{"compound": "thermal atomic layer deposition of iridium on Ir(111) with Ir(acac)(CO)2 followed by NH3 and then H2", "system": "doses: 10 Pa for 2 s then 100 Pa for 10 s then 100 Pa for 10 s, with 5 s purges, acac: acetylacetonate", "method": "a mean-field microkinetic model on optB88-vdW//rev-vdW-DF2 (worse than guessing on published processes)", "remark": "this model missed its lab check; the model has no sink for the precursor's carbon, so any that stays limits growth; no growth of Ir, with solid C favoured; that may be false, as this functional puts deposition too far uphill", "net Ir gain per ALD cycle at a substrate temperature of 100 °C [atoms/nm²]": 0.00}